crystal  method  remark  result
melt-quenched amorphous Ta-Si-Hf-O (cation ratio Ta:Si:Hf = 52:28:20)  r²SCAN+rVV10  a learned potential made the glass  mean Z*_Hf 5.06 e; mean Z*_O -2.22 e; mean Z*_Si 3.83 e; mean Z*_Ta 5.69 e
melt-quenched amorphous Nb-doped TiO2 (20 cation % Nb)  r²SCAN+rVV10  a learned potential made the glass  mean Z*_Nb 6.43 e; mean Z*_O -2.71 e; mean Z*_Ti 5.42 e